- Pb$_{5}$ZnSe$_{6}$ (C2/m): r²SCAN average volume per atom 28.2 A^3/atom